Calculated properties

Within DFT (r2SCAN), C3 Ga3 Mn2 V4 (C2/c, monoclinic) is found to have a Ga 4p orbital occupancy per atom of 2.3, a mean energy of the filled gallium 4p states measured from the Fermi level of -3.73 eV, a C 2p orbital occupancy per atom of 3.3 and a mean energy of the filled carbon 2p states measured from the Fermi level of -4.77 eV.
As1 Pd1 Sc1 (P-62m, hexagonal) was studied in DFT (r2SCAN), where its As 4p orbital occupancy per atom equals 4.0 and its mean energy of the filled arsenic 4p states measured from the Fermi level equals -4.13 eV.
Co1 Rh1 V2 (P4/mmm, tetragonal) was studied in DFT (r2SCAN), where its V 3d orbital occupancy per atom equals 3.9, its mean energy of the filled vanadium 3d states measured from the Fermi level equals -1.96 eV, its Co 3d orbital occupancy per atom equals 7.7, its mean energy of the filled cobalt 3d states measured from the Fermi level equals -2.60 eV, its Rh 4d orbital occupancy per atom equals 8.2 and its mean energy of the filled rhodium 4d states measured from the Fermi level equals -3.25 eV.
In1 Mg1 Rh1 (P4<sub>2</sub>/mmc, tetragonal) was studied in DFT (r2SCAN), where its Rh 4d orbital occupancy per atom equals 8.6, its mean energy of the filled rhodium 4d states measured from the Fermi level equals -2.37 eV, its In 5s orbital occupancy per atom equals 1.4, its mean energy of the filled indium 5s states measured from the Fermi level equals -5.88 eV, its In 5p orbital occupancy per atom equals 2.3 and its mean energy of the filled indium 5p states measured from the Fermi level equals -2.77 eV.
Within DFT (r2SCAN), La7GdO12 (I212121) is found to have a Gd 4f orbital occupancy per atom of 7.1, a band center ε_4f − E<sub>VBM</sub> of occupied Gd states of -1.98 eV, an O 2p orbital occupancy per atom of 4.8 and a band center ε_2p − E<sub>VBM</sub> of occupied O states of -1.12 eV.
Within DFT (r2SCAN), Ir2 Nd5 (C2/c, monoclinic) is found to have a Nd 5d orbital occupancy per atom of 2.2, a mean energy of the filled neodymium 5d states measured from the Fermi level of -1.82 eV, an Ir 5d orbital occupancy per atom of 8.0 and a mean energy of the filled iridium 5d states measured from the Fermi level of -2.66 eV.
Within DFT (r2SCAN), Al1 Ga1 O3 (Pna2<sub>1</sub>, orthorhombic) is found to have a Ga 4s orbital occupancy per atom of 0.5, a band center ε_4s − E<sub>VBM</sub> of occupied Ga states of -6.02 eV, a Ga 4p orbital occupancy per atom of 0.7, a band center ε_4p − E<sub>VBM</sub> of occupied Ga states of -3.88 eV, an Al 3p orbital occupancy per atom of 0.7 and a band center ε_3p − E<sub>VBM</sub> of occupied Al states of -3.60 eV.
Br1 Cl3 Pd1 Rb2 (Amm2, orthorhombic) was studied in r²SCAN+rVV10, where its Cl 3p orbital occupancy per atom equals 5.6 and its band center ε_3p − E<sub>VBM</sub> of occupied Cl states equals -2.27 eV.
Within DFT (r2SCAN), Pd4 Sn1 Ti1 Zn2 (P4/mmm, tetragonal) is found to have a Sn 5s orbital occupancy per atom of 1.4, a mean energy of the filled tin 5s states measured from the Fermi level of -8.47 eV, a Sn 5p orbital occupancy per atom of 3.1 and a mean energy of the filled tin 5p states measured from the Fermi level of -4.12 eV.
C<sub>28</sub>H<sub>20</sub>Cl<sub>6</sub>N<sub>4</sub> (P-1, triclinic) was studied in r²SCAN+rVV10, where its C 2p orbital occupancy per atom equals 2.7, its band center ε_2p − E<sub>VBM</sub> of occupied C states equals -5.30 eV, its H 1s orbital occupancy per atom equals 0.7, its band center ε_1s − E<sub>VBM</sub> of occupied H states equals -6.31 eV, its N 2p orbital occupancy per atom equals 3.5 and its band center ε_2p − E<sub>VBM</sub> of occupied N states equals -3.79 eV.
Within r²SCAN+rVV10, Al1 As1 Se1 Si1 (P3m1, trigonal) is found to have a Se 4p orbital occupancy per atom of 4.5 and a band center ε_4p − E<sub>VBM</sub> of occupied Se states of -4.09 eV.
Within DFT (r2SCAN), Na4Zr5O12 (P-3m1) is found to have a Zr 4d orbital occupancy per atom of 1.8, a band center ε_4d − E<sub>VBM</sub> of occupied Zr states of -3.11 eV, an O 2p orbital occupancy per atom of 5.0 and a band center ε_2p − E<sub>VBM</sub> of occupied O states of -2.10 eV.